First-principles data

Compound; Space group; System; Theory; Result
MnSbTe; #14; -; WC; "density of states within about 0.4 eV of the Fermi energy 0.648 states/eV per atom; DOS spin polarization near EF -57.64 %; largest local spin magnetic moment μ_spin 1.630 μ_B"
Ba5InAl5; P-6m2; neutral H interstitial, 33-atom cell; r²SCAN; density of states within about 0.4 eV of the Fermi energy 0.555 states/eV per atom
γ-CuTi-type TiAg; -; Ta_Ti center, 1 of 16 replaced; r2SCAN+SOC; density of states within about 0.4 eV of the Fermi energy 0.579 states/eV per atom
Hf2TiRu4Al; #47; -; r²SCAN; "density of states within about 0.4 eV of the Fermi energy 0.345 states/eV per atom; Hill shear modulus 108.8 GPa; VRH Young's modulus 279.5 GPa; mixing energy relative to Hf3Ru4Al and Ti3Ru4Al in the Pmmm structure 18.99 meV atom⁻¹; Hill-averaged Poisson ratio 0.285; polycrystalline longitudinal elastic wave velocity vl 5.663 km s⁻¹"